formula, symmetry, case, observed, method, computed largest Eg near the Fermi energy [eV], computed E_gap (HOMO-LUMO) [eV]
MgCd₂SeTe₂, "P3m1, No. 156", "Br_Se, 1 in every 4 substituted", -, RPBE, 0.636, 0.000
InGaAlAs3, Pmm2, -, -, PBE, 0.709, 0.709
Ba₄MgZnAs₄, "I222, No. 23", -, -, revPBE, 0.827, 0.827
PbF₂ (lead(II) fluoride), "R3̄m, No. 166", "(111) biaxial strain, ε∥ = -3%", "unstrained PbF2 (cubic, Fm-3m): band gap 5.0 eV", LDA, 4.173, 4.173
InAl2P3, Imm2, "neutral Al-on-In antisite, 30-atom cell", -, HSE06@PBE, 2.277, 2.277
Si5GeN8, Pm, -, -, PBEsol+D3(BJ), 4.041, 4.041
NaAgSe, "P4/nmm, No. 129", "Ag_Na⁰, supercell size: 24 atoms", -, HSE06, 0.765, 0.765
ScGaO₃, "Cm, No. 8", -, -, HSEsol, 4.376, 4.376